DFT results

| compound | space group | system | theory | remark | γ_surf [J/m2] | experiment |
|---|---|---|---|---|---|---|
| ordered Hg0.8Zn0.2Se | R3m | (11-20) slab, slab thickness = 6.4 Å | LAK | doubtful: it includes the strain energy of another functional's geometry | 0.23 | - |
| Ag2NiSn | P4/nmm | (100) slab, slab thickness = 8.4 Å | r2SCAN | - | 0.98 | - |
| ordered Mg0.5Cd0.5S | R3m | (11-20) slab, slab thickness = 8.1 Å | SevenNet-0+D3(BJ) (machine-learned potential) | - | 0.70 | - |
| B20 PtAl | P213 | (001) surface, 9.8 Å film | r²SCAN+rVV10 | doubtful: it includes the strain energy of another functional's geometry | 1.81 | - |
| SeTe | C2 | (100) slab, slab thickness = 5.6 Å | MS2 | doubtful: it includes the strain energy of another functional's geometry | 0.35 | - |
| ordered Hf0.5Ti0.5O2 | C2/m | (001) slab, slab thickness = 12.9 Å | PBEsol | - | 0.61 | - |
| cadmium oxide | Fm-3m | (110) slab, slab thickness = 11.7 Å | revPBE | doubtful: it includes the strain energy of another functional's geometry | 0.96 | CdO (Fm-3m): mean surface energy 0.5 J/m² (rough surface enthalpy from heat of dissolution of powder, heat of solution calorimetry) |
| Ge3Sn4 | C2/m | (001) slab, slab thickness = 12.3 Å | PBE | doubtful: it includes the strain energy of another functional's geometry | 0.26 | - |
| NiRu | P4/mmm | (110) slab, slab thickness = 10.9 Å | PBEsol | - | 2.95 | - |
| AgBiOTe | P4/nmm | (100) slab, slab thickness = 4.1 Å | PBE | doubtful: it includes the strain energy of another functional's geometry | 0.36 | - |
| delta-titanium nitride | - | (001) slab, slab thickness = 12.7 Å | PET-MAD-S 1.6 (machine-learned potential) | - | 1.31 | - |
| NiAs-type chromium monotelluride | - | (11-20) slab, slab thickness = 6.0 Å | PBE | doubtful: it includes the strain energy of another functional's geometry | 0.51 | - |
| ordered TiSi0.5Ge1.5 | C2 | (100) slab, slab thickness = 6.5 Å | rev-vdW-DF2 | doubtful: it includes the strain energy of another functional's geometry | 1.61 | - |
| TaMoN2 | P-3m1 | (10-10) surface, 5.0 Å film | PBE | doubtful: it includes the strain energy of another functional's geometry | 1.91 | - |
| AuGaLi | F-43m | (110) slab, slab thickness = 6.4 Å | r2SCAN | - | 0.67 | - |
| AuSn2 | I4/mmm | (001) slab, slab thickness = 6.5 Å | MACE-MPA-0 (machine-learned potential) | - | 0.29 | - |
| Cd3STe2 | I-4m2 | (100) slab, slab thickness = 6.8 Å | PET-MAD-S 1.6 (machine-learned potential) | - | 0.34 | - |
| C54-titanium disilicide | - | (010) slab, slab thickness = 12.3 Å | LDA | doubtful: it includes the strain energy of another functional's geometry | 2.27 | - |
| CdSSe2Zn2 | Cm | (010) slab, slab thickness = 4.1 Å | LDA | doubtful: it includes the strain energy of another functional's geometry | 0.41 | - |
| AgBrGaN | R3m | (11-20) slab, slab thickness = 5.0 Å | PBEsol | - | 0.64 | - |
| Cu2Ge2HfTi | I4mm | (100) slab, slab thickness = 5.5 Å | PBEsol | - | 2.26 | - |
| Au2LaSi2 | I4/mmm | (100) slab, slab thickness = 6.6 Å | SevenNet-0 (machine-learned potential) | - | 0.73 | - |
| Li4BaN2 | I41/amd | (110) surface, 4.1 Å film | PET-OMAD-S (machine-learned potential) | - | 1.17 | - |
| In2N3Sc | Cmc21 | (100) slab, slab thickness = 16.0 Å | PET-OMat-S (machine-learned potential) | - | 1.34 | - |
| SrZn2N2 | P-3m1 | (11-20) surface, 7.1 Å film | r²SCAN+D4 | doubtful: it includes the strain energy of another functional's geometry | 1.33 | - |
| rhenium ditelluride | Pa-3 | (110) slab, slab thickness = 6.9 Å | PBE | doubtful: it includes the strain energy of another functional's geometry | 0.99 | - |
| LaPd2Zn | P63/mmc | (10-10) slab, slab thickness = 11.4 Å | PBEsol | - | 1.59 | - |
| As2MgSn | R3m | (11-20) slab, slab thickness = 8.6 Å | PBEsol | - | 0.53 | - |
| diaspore-type GaHO2 | - | (010) slab, slab thickness = 6.0 Å | revTPSS | doubtful: it includes the strain energy of another functional's geometry | 1.11 | - |
| CoIrSi2 | Pmc21 | (010) slab, slab thickness = 18.6 Å | SevenNet-l3i5 (machine-learned potential) | - | 2.27 | - |
| Ba2ClP | R-3m | (11-20) slab, slab thickness = 4.6 Å | PBEsol | - | 0.51 | - |
| Ba2AlAs | Amm2 | (010) surface, 7.6 Å film | SevenNet-l3i5 (machine-learned potential) | - | 0.38 | - |